At the DFT-PBE level, YMnSb (Pnma) shows a maximum spin magnetic moment on a single atom of 3.260 μB.

At the DFT-PBE level, a 2D form of ZnPbTe2 (biaxially strained in plane by +1%) shows a lowest zone-center optical phonon frequency (negative if imaginary) of 17.35 cm-1.

At the DFT (r2SCAN) level, a sheet of SnSe2 shows an electron effective mass of 0.33 m_0.

In the lab, CoF3 (R-3c) shows an ordered moment of 4.4 μB (for Co, 4.2 K). At the DFT-PBE level, CoF3 (R-3c) shows a DOS within ~0.4 eV of EF of 0.893 states/eV per atom, a spin polarization near EF of -55.70 % and a maximum spin magnetic moment on a single atom of 2.321 μB.

According to DFT-PBE, Sn2CdO5 (Cmcm) ((001)-plane biaxial strain: -1.5%) has an elastic strain energy of 5.484 meV/atom and an average in-plane normal stress (+ tensile, − compressive) of -3.609 GPa.

According to DFT-PBEsol, Ni2BaGeAs (C2/m) (-1% [010] uniaxial strain) has a lattice parameter a of 12.11 angstrom, a lattice parameter b of 4.106 angstrom, a length of lattice vector c of 8.474 angstrom, a mass density of 6.851 g cm⁻³, an avg. NN distance rNN of 2.521 angstrom and a d_min(Ba–first shell) of 3.300 angstrom.

According to DFT-PBE, YGaLuN3 (Imm2) (12 GPa) has a first-shell Y bond distance (max.) of 2.375 angstrom and a dilatation ΔV/V of -6.093 %.

At the DFT-PBEsol level, Zr5Al2C3 (R-3m) shows a formation energy per atom of -0.77 eV per atom.